Compound & Case & Functional & Remark & Result \\
\hline
4H-carborundum & boron atom occupying a silicon lattice site next to a vacant silicon site, both defect sites at hexagonal (h) Si positions, net magnetization 3 μB in charge state -2 and 2 μB in charge state -3, with charge state -3 in a metastable structure & DFT-r2SCAN & the spin is unsure; the pair isn't bound at some charges; such barriers missed their lab check, and real ones can be far lower & height of the crossing point above the initial-state minimum in the configuration coordinate diagram, electron capture at q = -2 0.00 eV; Marcus barrier for electron capture in charge state -2 0.00 eV \\
amorphous SiO$_2$ with 4.1×10¹⁴ OH/cm² & reaction O-H* + Ru(tmm)(CO)3 → O-Ru(CO)3(tmm·H)* (Ru(tmm)(CO)3 = tricarbonyl(trimethylenemethane)ruthenium) at a full inhibitor layer of benzotriazole (bound by benzotriazole + OH* → C6H4N3* + H2O; 2.1 per nm²), supercell area 1.45 nm², p$_{gas}$ = 10 Pa & transition-state theory on optB88-vdW//r²SCAN+rVV10 & not checked against measurements; one patch of a glass that a learned potential made; the slab has a lower form; with estimated vibrations & lg(k/s⁻¹) for the reaction starting from the adsorbed state, 250 °C -2.0 \\
amorphous Al2O3 between W(110) electrodes with 6.2 more O per nm² & W atom (bonded to 1 O at 2.06 Å and 10 W at 2.69 to 3.25 Å; bonded to the added O; 4.4 Å into the electrode from the electrode's outer plane) at interstitial O (3.3 Å into the electrode from the electrode's outer plane) in a stack & PBEsol ΔSCF on r²SCAN geometries & atoms' shifts narrowly missed their lab check; one small model of the interface; the stack has a lower, rebuilt form & E$_B$(W 4f, with defect) − E$_B$(W 4f, same atom without defect) 0.19 eV; initial-state part of the defect-induced W 4f BE shift (same atom, with vs. without the defect) 0.26 eV; screening part of the defect-induced W 4f core-level shift (same atom, with vs. without the defect) -0.07 eV \\
amorphous TiO2 with 4.1 OH per nm² & trichloro(cyclopentadienyl)hafnium adsorbed, 1.46 nm² cell & r²SCAN+rVV10 & one patch of a glass that a learned potential made & change in the cell's dipole moment on adsorption (positive if its positive end points outward) 0.08 e Å; ΔE$_{ZPE}$ of adsorption 0.07 eV; harmonic entropy change of adsorption, ΔS$_{ads}$(250 °C, 1 bar) -217 J/(mol K) \\
(0001)-oriented wurtzite Al$_{0.75}$Sc$_{0.25}$N between short-circuited tantalum-terminated TaC(111) electrodes & thickness = 8 cation planes, lower-concentration cation in ordered zigzag chains, misfit strain applied to the rock-salt TaC electrodes, abrupt interfaces and a single domain assumed & PBEsol on r²SCAN+rVV10 geometries & not checked against measurements & out-of-plane electric field E$_{film}$ (negative if opposed to the polarization P) -4.8 MV/cm \\
interstitial Co inside the layer in free-standing monolayer 2H-MoTe2 & - & dielectric-dependent range-separated hybrid r²SCAN & the defect holds the carrier little better than the perfect sheet does; a charge is only barely stable; such values missed their lab check & ε(0/1-) − E$_v$ 1.76 eV; E$_c$ − ε(0/1-) 0.15 eV; charge-state transition energy E(0/-1) on the absolute vacuum scale -3.64 eV; ε(1-/2-) − E$_v$ 2.00 eV; E$_c$ − ε(1-/2-) -0.09 eV; charge-state transition energy E(-1/-2) on the absolute vacuum scale -3.40 eV \\
the reaction CoCp2(g) + 47/14 Al(CH3)3(g) → CoAl(s) + 33/14 Al(CH3)2Cp(g) + 25/7 CH4(g) & - & optB88-vdW//rev-vdW-DF2 & this method missed its lab check, putting depositions too far uphill & ΔE$_{elec}$ of reaction -3.57 eV; reaction free energy at 200 °C with each gas at 1 bar -3.74 eV; reaction free energy at 300 °C with each gas at 1 bar -3.80 eV; reaction free energy at 400 °C with each gas at 1 bar -3.85 eV \\
Zr(NEtMe)4 adsorbed on Ru(0001), with a quarter layer of O in hcp hollows (2×2) & adsorbed as the whole molecule, 0.57 per square nanometre & r²SCAN+rVV10 & - & Q$_{Bader}$(adsorbate), net 0.41 e; Φ(with adsorbate) − Φ(without adsorbate) -1.54 eV \\